First-principles data

According to DFT-r2SCAN, intermetallic NiPt2Ag3Bi6 (R-3) has a calculated bandgap energy of 0.00 eV. According to CAM-B3LYP, B2PSb (R3m) (at 8 GPa) has a calculated bandgap energy of 3.68 eV. At the TM level, CaBrF (F-43m) shows a calculated bandgap energy of 5.31 eV. As measured, unstrained CdS (P63mc) has a band gap of 2.53 eV (298 K). According to DD-r2SCANH+SOC, the cadmium sulfide CdS (P4_2/mnm) (-3.6% uniaxial strain along [110]) has a calculated bandgap energy of 2.76 eV. At the DFT-HSE06 level, the potassium indium sulfide KInS (P2_1/m) (+2% biaxial strain in the (001) plane) shows a calculated bandgap energy of 1.34 eV. According to DD-r2SCANH, BeScAlSe4 (I-4) (on the lattice of BeGaAlSe4) has a calculated bandgap energy of 3.56 eV. At the DFT-HSE06 level, Hf3Bi (Pm-3n) (on the lattice of Nb3Bi) shows a calculated bandgap energy of 0.00 eV. Experimentally, Se (trigonal, P3121) has a band gap of 1.87 eV. At the HSE03 level, Se (C2/m) shows a calculated bandgap energy of 0.00 eV. According to DFT-HSE06, intermetallic CaRh2TlPb (I4mm) (at 5 GPa) has a calculated bandgap energy of 0.00 eV. According to DFT-HSE06, AlB4N5 (I-4m2) (at 10 GPa) has a calculated bandgap energy of 4.64 eV. According to HSEsol, the niobium ruthenium nitride Nb2RuN (P-6m2) has a calculated bandgap energy of 0.00 eV. At the DFT-HSE06 level, LaCuRhGe2 (I-4m2) shows a calculated bandgap energy of 0.00 eV. At the DFT-PBEsol level, Nb2CoIr3 (C2/m) shows a calculated bandgap energy of 0.00 eV. According to DFT-HSE06, NbSi5C6 (P3m1) has a calculated bandgap energy of 0.00 eV. At the DD-RSH-CAM level, ScBa2AsO6 (Fm-3m) shows a calculated bandgap energy of 5.98 eV. At the PBE0 level, AgYCaSrSe4 (P2/m) (+1.6% biaxial strain in the (001) plane, other dimensions held) shows a calculated bandgap energy of 2.62 eV. According to SCAN+rVV10, the copper cobalt sulfide CuCoS2 (P2_1/m) has a calculated bandgap energy of 0.60 eV. According to evGW@r2SCAN, BiLaNa2TeS3 (Pm) (+1% uniaxial strain along [001], other dimensions held) has a calculated bandgap energy of 3.12 eV. According to MS0, MgCdSeTe (R3m) has a calculated bandgap energy of 1.52 eV. At the DFT-PBEsol level, intermetallic MgZrPdAg (F-43m) shows a calculated bandgap energy of 0.00 eV. At the HSE06+D3 level, ZrAs2O6F2 (P-3m1) shows a calculated bandgap energy of 5.87 eV. According to DFT-r2SCAN, intermetallic Fe7Co (R-3m) has a calculated bandgap energy of 0.00 eV. At the r2SCAN0 level, the gold copper aluminum selenide AuCuAl2Se4 (I-4) (+2.25% shear strain between [100] and [001]) shows a calculated bandgap energy of 2.66 eV. At the DFT-HSE06 level, AlGa4InNP5 (Cm) shows a calculated bandgap energy of 0.97 eV. At the DFT-PBEsol level, intermetallic ScZr2Al6 (P6/mmm) shows a calculated bandgap energy of 0.00 eV. According to RS-DDH, ordered GaP0.5Sb0.5 (I-42d) has a calculated bandgap energy of 1.28 eV. According to DFT-HSE06, intermetallic Y2ZnGa (Immm) has a calculated bandgap energy of 0.00 eV. At the BEEF-vdW level, stannite SnZnAg2Te4 shows a calculated bandgap energy of 0.00 eV. At the DD-RSH-CAM level, the thallium copper indium chloride TlCu2InCl6 (R-3) shows a calculated bandgap energy of 4.69 eV. According to HISS, intermetallic Na2Pd3 (Immm) has a calculated bandgap energy of 0.00 eV. At the DFT-HSE06 level, LaCuO2 (P63/mmc) shows a calculated bandgap energy of 3.90 eV. At the N12 level, ordered InP0.5As0.5 (R3m) shows a calculated bandgap energy of 0.15 eV.